Simulation summary

crystal & functional & silicon-carbon distance in the activated complex (bond being broken) [angstrom] & imaginary frequency of the transition state (magnitude, rigid slab) [1/cm] & net Bader charge of the adsorbate at the transition state [e] & zero-point energy correction to the forward activation energy [eV] \\
\hline
reaction cyclo[CH(SiCl)CHCHCHCH]* → (Cp)* + SiCl* on Ni/Si-terminated NiSi(010) (axes b < a < c) & rev-vdW-DF2 & 2.60 & 274 & -1.11 & -0.05 \\